Computed values

Task: estimate the SCAN+rVV10 result for Rb4KH5 in R-3m, no. 166.
Answer: formation energy -0.3 eV/atom

Task: estimate the TM result for Hf2AlB6 in P6/mmm.
Answer: formation energy -0.7 eV/atom